Within DFT-r2SCAN, the (100) facet of ordered Zr2.5Ti0.5Zn2 in P4/mmm, no. 123 (TiZn4-terminated, with 5 Zr beneath and, on the other side, terminated by 5 Zr, with TiZn4 beneath) is found to have an average surface energy of the two slab faces of 1.87 J/m2 and a half the trace of the mean surface stress tensor (tensile positive) of 2.5 N/m.
Within DFT-r2SCAN, the (001) facet of MnTiVSe2S2 in Cm, no. 8 (Se-terminated, with V beneath and, on the other side, Se-terminated, with TiS beneath) is found to have an average surface energy of the two slab faces of 0.34 J/m2 and a half the trace of the mean surface stress tensor (tensile positive) of 1.0 N/m.
Within DFT-r2SCAN, the (0001) facet of Zr5CuBi3 in P6_3/mcm, no. 193 (Zr3Bi3-terminated, with Zr2Cu beneath and, on the other side, Zr2Cu-terminated, with Zr3Bi3 beneath) is found to have an average surface energy of the two slab faces of 1.32 J/m2 and a half the trace of the mean surface stress tensor (tensile positive) of 1.4 N/m.
The (110) facet of cubic Laves phase LuFe2 (Fe-terminated, with LuFe beneath and, on the other side, LuFe-terminated, with Fe beneath) was studied in DFT-r2SCAN, where its average surface energy of the two slab faces equals 1.83 J/m2 and its half the trace of the mean surface stress tensor (tensile positive) equals 0.6 N/m.
The (11-23) facet of Ti2S3 in R-3, no. 148 (Ti-terminated, with 3 S beneath and, on the other side, terminated by 3 S, with 3 Ti beneath) was studied in DFT-r2SCAN, where its average surface energy of the two slab faces equals 0.60 J/m2 and its half the trace of the mean surface stress tensor (tensile positive) equals 0.3 N/m.
Within DFT-r2SCAN, the (311) facet of Co5Pt7 in Cm, no. 8 (Co5Pt7-terminated, with Co5Pt7 beneath) is found to have an average surface energy of the two slab faces of 1.76 J/m2 and a half the trace of the mean surface stress tensor (tensile positive) of 3.0 N/m.
Within DFT-r2SCAN, the (001) surface of CrMn2GeC in I4/mcm (ending in C over 2 Mn and, on the other side, ending in CrGe over 2 Mn) is found to have an average surface energy of the two slab faces of 1.61 J/m2 and a half the trace of the mean surface stress tensor (tensile positive) of -0.1 N/m.
The (110) facet of CuGaSiSe4 in I-4, no. 82 (terminated by half a plane of SiSe2, with CuGaSe2 beneath) was studied in DFT-r2SCAN, where its average surface energy of the two slab faces equals 0.54 J/m2, its occupied surface-state level above the bulk VBM equals 0.36 eV, its depth of empty surface states below the conduction band minimum equals 0.33 eV and its half the trace of the mean surface stress tensor (tensile positive) equals 0.3 N/m.
Within DFT-r2SCAN, the (001) facet of TiNb5C5 in C2/m, no. 12 (NbC-terminated, with NbC and TiC beneath and, on the other side, Nb-terminated, with NbC beneath) is found to have an average surface energy of the two slab faces of 2.68 J/m2 and a half the trace of the mean surface stress tensor (tensile positive) of 1.6 N/m.
Within r2SCAN+rVV10, the (110) surface of La3AlO in Pm-3m (ending in LaAlO over 2 La and, on the other side, ending in 2 La over LaAlO) is found to have an average surface energy of the two slab faces of 1.29 J/m2 and a half the trace of the mean surface stress tensor (tensile positive) of 1.3 N/m.
Within DFT-r2SCAN, the (0001) surface of SrCa2Ag2Al7 in R-3m (ending in Al over Ca and, on the other side, ending in Ca over 3 Al) is found to have an average surface energy of the two slab faces of 1.08 J/m2 and a half the trace of the mean surface stress tensor (tensile positive) of 1.2 N/m.
The (001) facet of EuPd2Sb2 in P4/nmm, no. 129 (Pd-terminated, with 2 Sb beneath and, on the other side, Eu-terminated, with Sb beneath) was studied in DFT-r2SCAN, where its average surface energy of the two slab faces equals 0.92 J/m2 and its half the trace of the mean surface stress tensor (tensile positive) equals -0.2 N/m.
The (0001) facet of Y3Mg3RhPtCu in P-6, no. 174 (Y3Cu-terminated, with Mg3RhPt beneath and, on the other side, Mg3RhPt-terminated, with Y3Cu beneath) was studied in DFT-r2SCAN, where its average surface energy of the two slab faces equals 1.19 J/m2 and its half the trace of the mean surface stress tensor (tensile positive) equals 0.7 N/m.
The (001) facet of L10 CoNi (Co-terminated, with Ni beneath and, on the other side, Ni-terminated, with Co beneath) was studied in DFT-r2SCAN, where its average surface energy of the two slab faces equals 2.66 J/m2 and its half the trace of the mean surface stress tensor (tensile positive) equals 0.4 N/m.
Within DFT-r2SCAN, the (10-10) facet of YbAuIn in P-62m, no. 189 (In-terminated, with Au beneath and, on the other side, YbAuIn-terminated, with In beneath) is found to have an average surface energy of the two slab faces of 1.05 J/m2 and a half the trace of the mean surface stress tensor (tensile positive) of 0.7 N/m.
The (111) facet of Li23Sr6 in Fm-3m, no. 225 (Li-terminated, with 3 Li beneath and, on the other side, terminated by 3 Li, with 3 Sr beneath) was studied in DFT-r2SCAN, where its average surface energy of the two slab faces equals 0.47 J/m2 and its half the trace of the mean surface stress tensor (tensile positive) equals 0.3 N/m.
The (10-10) surface of TiGe2 in P6222 (ending in Ti over 2 Ge and, on the other side, ending in 2 Ge over Ge) was studied in DFT-r2SCAN, where its average surface energy of the two slab faces equals 1.47 J/m2 and its half the trace of the mean surface stress tensor (tensile positive) equals 0.6 N/m.
Within DFT-r2SCAN, the (10-11) surface of Co2Al5 in P63/mmc (ending in Al over 2 Co and, on the other side, ending in 2 Al over 2 Al and Al) is found to have an average surface energy of the two slab faces of 1.93 J/m2 and a half the trace of the mean surface stress tensor (tensile positive) of 1.4 N/m.
The (010) facet of YPdGe in Imm2, no. 44 (Pd-terminated, with Ge beneath and, on the other side, terminated by 2 Y, with PdGe beneath) was studied in DFT-r2SCAN, where its average surface energy of the two slab faces equals 1.53 J/m2 and its half the trace of the mean surface stress tensor (tensile positive) equals 1.0 N/m.
The (001) surface of ZnGeAsP in Cc (ending in half a plane of AsP over ZnGe) was studied in DFT-r2SCAN, where its average surface energy of the two slab faces equals 0.91 J/m2, its depth of empty surface states below the conduction band minimum equals 0.52 eV and its half the trace of the mean surface stress tensor (tensile positive) equals 1.1 N/m.
Within DFT-r2SCAN, the (11-20) surface of BaBPO5 in P3221 (ending in 2 O over BaP, 2 O and 2 B and, on the other side, ending in 2 O over 2 O, Ba2P2, 2 O, B, O, 2 O and 2 O) is found to have an average surface energy of the two slab faces of 0.65 J/m2, an occupied surface-state level above the bulk VBM of 0.49 eV, a depth of empty surface states below the conduction band minimum of 0.77 eV and a half the trace of the mean surface stress tensor (tensile positive) of 1.0 N/m.
The (103) surface of SrCu2(BO3)2 in I-42m (ending in O over Cu and, on the other side, ending in SrCu2(BO3)2 over O) was studied in DFT-r2SCAN, where its average surface energy of the two slab faces equals 0.61 J/m2, its occupied surface-state level above the bulk VBM equals 0.49 eV, its depth of empty surface states below the conduction band minimum equals 0.17 eV and its half the trace of the mean surface stress tensor (tensile positive) equals -0.3 N/m.
The (001) facet of alpha-SrAl2O4 (AlO-terminated, with Al beneath and, on the other side, SrO-terminated, with SrO beneath) was studied in DFT-r2SCAN, where its average surface energy of the two slab faces equals 1.30 J/m2, its occupied surface-state level above the bulk VBM equals 1.06 eV, its depth of empty surface states below the conduction band minimum equals 0.13 eV and its half the trace of the mean surface stress tensor (tensile positive) equals -0.1 N/m.
The (10-10) surface of ScMgAu2Si2 in P-6m2 (ending in Mg (out of ScMg) over 2 Au and, on the other side, ending in Sc (out of ScMg) over 2 Si) was studied in DFT-r2SCAN, where its average surface energy of the two slab faces equals 1.32 J/m2 and its half the trace of the mean surface stress tensor (tensile positive) equals -0.8 N/m.
Within DFT-r2SCAN, the (0001) facet of TbPtIn in P-62m, no. 189 (Tb3Pt-terminated, with Pt2In3 beneath and, on the other side, Pt2In3-terminated, with Tb3Pt beneath) is found to have an average surface energy of the two slab faces of 1.38 J/m2 and a half the trace of the mean surface stress tensor (tensile positive) of 1.1 N/m.
The (10-17) facet of Ba6SnNb4O18 in R-3m, no. 166 (terminated by half a plane of O, with Sn beneath and, on the other side, terminated by half a plane of O, with NbO2, 2 O and Nb beneath) was studied in DFT-r2SCAN, where its average surface energy of the two slab faces equals 1.00 J/m2, its occupied surface-state level above the bulk VBM equals 0.34 eV, its depth of empty surface states below the conduction band minimum equals 0.14 eV and its half the trace of the mean surface stress tensor (tensile positive) equals 0.8 N/m.
The (100) surface of Hf2PdSb3 in P-4m2 (ending in HfPdSb over HfSb2 and, on the other side, ending in HfSb2 over HfPdSb) was studied in DFT-r2SCAN, where its average surface energy of the two slab faces equals 1.28 J/m2 and its half the trace of the mean surface stress tensor (tensile positive) equals 0.5 N/m.
Within DFT-r2SCAN, the (10-11) facet of Cu2MnTi3S8 in R-3m, no. 166 (Ti-terminated, with Cu beneath and, on the other side, Cu-terminated, with 4 S beneath) is found to have an average surface energy of the two slab faces of 0.89 J/m2 and a half the trace of the mean surface stress tensor (tensile positive) of -0.6 N/m.
Within DFT-r2SCAN, the (10-11) surface of Zn2GeO4 in R-3 (ending in O (out of ZnO) over Zn, Zn, O, Ge, 2 O and O and, on the other side, ending in O over Zn, Ge, O, Zn (out of ZnO) and 2 O) is found to have an average surface energy of the two slab faces of 1.22 J/m2, an occupied surface-state level above the bulk VBM of 0.77 eV and a half the trace of the mean surface stress tensor (tensile positive) of 0.2 N/m.
The (111) facet of C15 HfFe2 in Fd-3m, no. 227 (terminated by half a plane of Hf, with Fe beneath and, on the other side, terminated by half a plane of Hf, with 3 Fe beneath) was studied in DFT-r2SCAN, where its average surface energy of the two slab faces equals 2.78 J/m2 and its half the trace of the mean surface stress tensor (tensile positive) equals 2.1 N/m.
The (011) surface of YCo3P2 in Pmmn (ending in P over Co and Co3P and, on the other side, ending in Y2Co over P) was studied in DFT-r2SCAN, where its average surface energy of the two slab faces equals 1.90 J/m2 and its half the trace of the mean surface stress tensor (tensile positive) equals 0.3 N/m.
Within DFT-r2SCAN, the (011) facet of CaLaCo2Ge4 in Amm2, no. 38 (La-terminated, with Ge beneath and, on the other side, Ca-terminated, with Ge beneath) is found to have an average surface energy of the two slab faces of 1.06 J/m2 and a half the trace of the mean surface stress tensor (tensile positive) of 1.0 N/m.